{"formula": "the reaction Ta(NH3)I2* → Ta(NH2)I2* + H* on N-terminated ε-TaN(10-11)", "xc": "harmonic transition-state theory on rev-vdW-DF2", "remark": "this method missed its lab check on barriers; the barrier may be too low, as DFT didn't follow the whole path; the barrier may be far too high, as the path may not begin at the reactant's lowest pose", "log10 k_fwd (s⁻¹) at 200 °C": 1.0, "log10 k_fwd (s⁻¹) at 300 °C": 2.9, "log10 k_fwd (s⁻¹) at 400 °C": 4.2, "common logarithm of the rate constant of the back reaction in s⁻¹ per site, at 300 °C and unit coverages": -6.0}
{"formula": "loss of one H atom from adsorbed CH3N(CH)CHCN(CH2)CH3 to the Co(0001) surface, leaving CH3N(C)CHCN(CH2)CH3* and H*", "xc": "harmonic transition-state theory on optB88-vdW//rev-vdW-DF2", "remark": "the same calculation in rev-vdW-DF2 missed its lab check on barriers", "log10 k_fwd (s⁻¹) at 200 °C": 7.8, "log10 k_fwd (s⁻¹) at 300 °C": 8.7, "log10 k_fwd (s⁻¹) at 400 °C": 9.4, "common logarithm of the rate constant of the back reaction in s⁻¹ per site, at 300 °C and unit coverages": 4.4}
{"formula": "H loss from cyclo[CH2CH2CH2CH2CH2CH2CHCH]* to the surface, giving cyclo[CH2CH2CH2CHCH2CH2CHCH]* + H*, on Cu(111)", "xc": "harmonic transition-state theory on r2SCAN+rVV10//rev-vdW-DF2", "remark": "the same calculation in rev-vdW-DF2 missed its lab check on barriers", "log10 k_fwd (s⁻¹) at 200 °C": -2.2, "log10 k_fwd (s⁻¹) at 300 °C": 0.4, "log10 k_fwd (s⁻¹) at 400 °C": 2.3, "common logarithm of the rate constant of the back reaction in s⁻¹ per site, at 300 °C and unit coverages": 7.9, "log10 of the reactive sticking probability at 300 °C": -7.6}
{"formula": "scission of surface-bound Ti(CH3)(NH)Cl3 into surface-bound Ti(NH)Cl3 and CH3 on the N/Ti termination of TiN(100)", "xc": "harmonic transition-state theory on r2SCAN+rVV10//rev-vdW-DF2", "remark": "the same calculation in rev-vdW-DF2 missed its lab check on barriers", "log10 k_fwd (s⁻¹) at 200 °C": 0.7, "log10 k_fwd (s⁻¹) at 300 °C": 2.7, "log10 k_fwd (s⁻¹) at 400 °C": 4.1, "common logarithm of the rate constant of the back reaction in s⁻¹ per site, at 300 °C and unit coverages": -1.9}
{"formula": "the reaction acac* + CH3OH* → Hacac* + CH3O* on Rh(211)", "case": "Hacac: acetylacetone (enol), acac: acetylacetonate", "xc": "harmonic transition-state theory on RPBE//rev-vdW-DF2", "lg(kf/s⁻¹) at 200 °C, site-normalised, unit coverages": 4.4, "lg(kf/s⁻¹) at 300 °C, site-normalised, unit coverages": 5.6, "lg(kf/s⁻¹) at 400 °C, site-normalised, unit coverages": 6.5, "common logarithm of the rate constant of the back reaction in s⁻¹ per site, at 300 °C and unit coverages": 5.1}
{"formula": "loss of one Cl atom from adsorbed AlHCl to the Ru(0001) surface, leaving AlH* and Cl*", "xc": "harmonic transition-state theory on r2SCAN+rVV10//rev-vdW-DF2", "remark": "the same calculation in rev-vdW-DF2 missed its lab check on barriers", "log10 k_fwd (s⁻¹) at 200 °C": 5.0, "log10 k_fwd (s⁻¹) at 300 °C": 6.2, "log10 k_fwd (s⁻¹) at 400 °C": 7.1, "common logarithm of the rate constant of the back reaction in s⁻¹ per site, at 300 °C and unit coverages": 8.9}
{"formula": "reaction cyclo[C(CCH)CCHCHCHCH]* → cyclo[C(C)CCHCHCHCH]* + CH* on Mo(110) precovered with 10.7 O per nm²", "case": "surface cell area 1.12 nm²", "xc": "harmonic transition-state theory on rev-vdW-DF2", "remark": "this method missed its lab check on clean surfaces' barriers; the layer rearranges into a higher form than its reference, and a lower one may exist; the layer has a lower arrangement that the search missed; the barrier may be too high, as the path starts above the reactants' lowest state", "log10 k_fwd (s⁻¹) at 200 °C": -1.7, "log10 k_fwd (s⁻¹) at 300 °C": 0.8, "log10 k_fwd (s⁻¹) at 400 °C": 2.6}
{"formula": "the reaction COOH* → CO* + OH* on Al/Co-terminated CoAl(110)", "xc": "harmonic transition-state theory on RPBE//rev-vdW-DF2", "log10 k_fwd (s⁻¹) at 200 °C": 8.5, "log10 k_fwd (s⁻¹) at 300 °C": 9.3, "log10 k_fwd (s⁻¹) at 400 °C": 9.9, "common logarithm of the rate constant of the back reaction in s⁻¹ per site, at 300 °C and unit coverages": -3.0}
{"formula": "cyclo[CH2CH2CHCHCH](ad) → HCp(ad) + H(ad) on Mo3Si(110) (Si-terminated)", "xc": "harmonic transition-state theory on r2SCAN+rVV10//rev-vdW-DF2", "remark": "the same calculation in rev-vdW-DF2 missed its lab check on barriers", "log10 k_fwd (s⁻¹) at 200 °C": 5.3, "log10 k_fwd (s⁻¹) at 300 °C": 6.5, "log10 k_fwd (s⁻¹) at 400 °C": 7.3, "common logarithm of the rate constant of the back reaction in s⁻¹ per site, at 300 °C and unit coverages": 8.7}
{"formula": "AlH2I(ads) → AlH2(ads) + I(ads) on NiAl(110) with mixed Al/Ni termination", "xc": "harmonic transition-state theory on optB88-vdW//rev-vdW-DF2", "remark": "the same calculation in rev-vdW-DF2 missed its lab check on barriers", "log10 k_fwd (s⁻¹) at 200 °C": 12.0, "log10 k_fwd (s⁻¹) at 300 °C": 12.1, "log10 k_fwd (s⁻¹) at 400 °C": 12.2, "common logarithm of the rate constant of the back reaction in s⁻¹ per site, at 300 °C and unit coverages": 11.2, "log10 of the reactive sticking probability at 300 °C": 0.0}
{"formula": "loss of one F atom from adsorbed CH3F to the Ir(111) surface, leaving CH3* and F*", "xc": "harmonic transition-state theory on optB88-vdW//rev-vdW-DF2", "remark": "the same calculation in rev-vdW-DF2 missed its lab check on barriers; only an estimate, as no saddle converged", "log10 k_fwd (s⁻¹) at 200 °C": 0.9, "log10 k_fwd (s⁻¹) at 300 °C": 2.7, "log10 k_fwd (s⁻¹) at 400 °C": 4.0, "common logarithm of the rate constant of the back reaction in s⁻¹ per site, at 300 °C and unit coverages": -0.4, "log10 of the reactive sticking probability at 300 °C": -9.4}
{"formula": "SiH2Cl* dissociation to SiH2* and Cl* on Mo/Si-terminated t-MoSi2(110)", "xc": "harmonic transition-state theory on rev-vdW-DF2", "remark": "this method missed its lab check on barriers", "log10 k_fwd (s⁻¹) at 200 °C": 11.7, "log10 k_fwd (s⁻¹) at 300 °C": 11.8, "log10 k_fwd (s⁻¹) at 400 °C": 11.9, "common logarithm of the rate constant of the back reaction in s⁻¹ per site, at 300 °C and unit coverages": 7.1}